## Ga$_{4}$AlBAs$_{4}$Sb$_{2}$ [Cm, #8]
GGA-PBEsol results
B$_{0}$: 69 GPa

## NiAl$_{2}$ [Fm$\bar{3}$m, #225]
MACE-MPA-0 (machine-learned potential) results
B$_{0}$: 108 GPa

## Sn$_{3}$Ge$_{5}$Si$_{4}$ [Pm, #6]
HSE results
B$_{0}$: 70 GPa

## VCr$_{7}$ [I4/mmm, #139]
PET-OMat-S (machine-learned potential) results
B$_{0}$: 216 GPa

## Mg$_{3}$Y$_{2}$LuIr$_{2}$Au [Amm2, #38]
PET-MAD-S 1.6 (machine-learned potential) results
B$_{0}$: 89 GPa

## Mg6RhAg2 [P-3m1]
PET-MAD-S 1.6 (machine-learned potential) results
B$_{0}$: 60 GPa

## K$_{2}$PtI$_{2}$Br$_{2}$ [Cmmm, #65]
GGA-PBEsol results
B$_{0}$: 11 GPa

## Hf$_{2}$GaN [R3m, #160]
PET-MAD-S 1.6 (machine-learned potential) results
B$_{0}$: 150 GPa

## Sr$_{3}$Mg$_{3}$In$_{8}$ [Immm, #71]
GGA-PBEsol results
B$_{0}$: 41 GPa

## Co$_{3}$NiSiGe [Pmn2$_{1}$, #31]
MACE-MPA-0 (machine-learned potential) results
B$_{0}$: 205 GPa

## HgP2 [P43212]
PET-MAD-S 1.6 (machine-learned potential) results
B$_{0}$: 53 GPa

## Ba$_{4}$Sn$_{2}$SiGe$_{9}$ [Cm, #8]
PET-MAD-S 1.6 (machine-learned potential) results
B$_{0}$: 33 GPa

## InN [P42/mnm]
PET-MAD-S 1.6 (machine-learned potential) results
B$_{0}$: 130 GPa
lab value: InN (wurtzite, P63mc): bulk modulus = 140 GPa (300 K, adiabatic, derived from measured elastic constants)

## Ba6PdN [C2/m]
GGA-PBEsol results
B$_{0}$: 14 GPa

## CaEuPBr [P2/m, #10]
MACE-MPA-0 (machine-learned potential) results
B$_{0}$: 39 GPa

## SnHgMg$_{2}$S$_{3}$Te [Imm2, #44]
PET-OMat-S (machine-learned potential) results
B$_{0}$: 42 GPa

## NiVO$_{4}$ [C2/c, #15]
PET-OMat-S (machine-learned potential) results
B$_{0}$: 60 GPa

## Cs2PbF2Cl2 [I4/mmm]
PET-MAD-S 1.6 (machine-learned potential) results
B$_{0}$: 25 GPa

## Sr$_{6}$NiPt [P312, #149]
HSE results
B$_{0}$: 19 GPa

## Cs$_{2}$ZnSnTe$_{3}$Se [Cm, #8]
PET-OMat-S (machine-learned potential) results
B$_{0}$: 14 GPa

## TiCuB [Cmcm, #63]
PET-OMAD-S (machine-learned potential) results
B$_{0}$: 174 GPa

## HgZn$_{4}$SeTe$_{4}$ [R3m, #160]
GGA-PBEsol results
B$_{0}$: 50 GPa

## La$_{4}$PSe$_{3}$ [I4/mmm, #139]
GGA-PBEsol results
B$_{0}$: 78 GPa

## Cd6Se4TeS [C222]
GGA-PBEsol results
remark: doubtful: it relaxed to a cell whose proportions differ from the given one's by over 8%
B$_{0}$: 51 GPa

## MnPdGa$_{2}$ [P4/mmm, #123]
PET-OMat-S (machine-learned potential) results
B$_{0}$: 127 GPa

## Ta$_{6}$PdRhPt$_{4}$ [I4/mmm, #139]
PET-MAD-S 1.6 (machine-learned potential) results
B$_{0}$: 230 GPa

## Ti3RhIr8 [P2/m]
PET-OMat-S (machine-learned potential) results
B$_{0}$: 280 GPa

## Pb2SiGeO6 [Fm-3m]
vdW-DF results
B$_{0}$: 141 GPa

## Ba$_{3}$Mg$_{2}$As$_{4}$ [C2/m, #12]
PET-OMat-S (machine-learned potential) results
B$_{0}$: 37 GPa

## Ba$_{2}$Pd$_{2}$Se$_{3}$S [Pm, #6]
r²SCAN results
B$_{0}$: 40 GPa

## Sc$_{3}$VRu$_{4}$ [P4/mmm, #123]
GGA-PBEsol results
B$_{0}$: 180 GPa

## V$_{8}$AlGe$_{2}$ [C2/m, #12]
MACE-MPA-0 (machine-learned potential) results
B$_{0}$: 171 GPa